crystal	space group	case	functional	Seebeck coefficient (1e+18 cm⁻³ doping, 900 K) [μV/K]	Seebeck coefficient (1e+19 cm⁻³ doping, 900 K) [μV/K]	Seebeck coefficient (1e+20 cm⁻³ doping, 900 K) [μV/K]	Seebeck coefficient (1e+21 cm⁻³ doping, 900 K) [μV/K]
Y3WB7	Cmcm	electrons	HSE06 + SOC	-11	-12	-17	-47